We ran HSE06 on RuAgLiCl6 (P-31c) and found that its calculated direct gap Eg^dir is 1.44 eV.

When FeZnBiO5 (P2_1/c) is calculated with r²SCAN+U, the V/N is 13.8 A^3/atom.

We ran HSE06 on WCu2Se4 (P-42m) and found that its calculated direct gap Eg^dir is 2.13 eV, its calculated E_gap with SO coupling is 1.60 eV and its calculated minimum direct band gap with spin-orbit coupling is 2.12 eV.

We ran HSE06 on PdY2O4 (Pbca) and found that its calculated VBM–CBM gap is 1.92 eV.

We ran r2SCAN on V2ZrBaO8 (P-3m1) and found that its in-plane (ab) electron effective mass is 1.0 m₀ and its electron effective mass along c is 3.5 m₀.

We ran r2SCAN on AgBS2 (P2_1) and found that its ⟨V_Bader⟩(Ag) is 20.6 Å^3, its ⟨V_Bader⟩(B) is 4.4 Å^3 and its ⟨V_Bader⟩(S) is 25.8 Å^3.

We ran r²SCAN+U shifted to the HSE06 gap on Ga4Mn3AcO12 (Im-3) and found that its static refractive index n(0) is 2.10, its clamped-ion dielectric permittivity ε(∞) is 4.41, its index of refraction at 589 nm is 2.15, its Abbe number Vd is 28, its direct-transition absorption onset at α = 1 × 10⁴ cm⁻¹ is 4.37 eV and its calculated excess of the optical onset over the energy gap is 0.05 eV.

When CuPt4Y (F-43m) is calculated with r2SCAN, the real part of the dielectric constant at a wavelength of 633 nm is 1.4 and the imaginary part of the dielectric constant at a wavelength of 633 nm is 23.

We ran r²SCAN+U on MnFe3V2P6O24 (P1) and found that its elastic stiffness constant C11 is 234 GPa, its elastic stiffness constant C12 is 123 GPa, its elastic stiffness constant C13 is 111 GPa, its elastic stiffness constant C22 is 219 GPa, its elastic stiffness constant C23 is 123 GPa and its elastic stiffness constant C33 is 235 GPa.

When LiTlTcCl6 (P-31c) is calculated with r²SCAN+rVV10, the electron effective mass mn* (density of states) is 9.4 m₀, the conduction band effective density of states Nc at 300 K is 7.2e+20 cm⁻³, the energy distance to the next-lowest conduction band with the same spin orientation is 0.00 eV, the mh is 2.8 m₀, the hole DOS effective mass is 3.1 m₀ and the valence band effective density of states Nv at 300 K is 1.4e+20 cm⁻³.

We ran r²SCAN+U shifted to the HSE06 gap on CuNiGaF6 (P-31c) and found that its static refractive index n(0) is 1.61, its clamped-ion dielectric permittivity ε(∞) is 2.60, its index of refraction at 589 nm is 1.69, its Δn (long-wavelength limit) is 0.011, its optical birefringence at 589 nm is 0.004 and its direct-transition absorption onset at α = 1 × 10⁴ cm⁻¹ is 2.57 eV.

We ran r2SCAN on Y3RhPd (P-1) and found that its Y 4d electron count per atom (filled states) is 1.9, its barycentre of the filled part of the Y 4d band referenced to the Fermi energy is -1.93 eV, its Rh 4d electron count per atom (filled states) is 8.4, its barycentre of the filled part of the Rh 4d band referenced to the Fermi energy is -2.45 eV, its Pd 4d electron count per atom (filled states) is 9.3 and its barycentre of the filled part of the Pd 4d band referenced to the Fermi energy is -3.62 eV.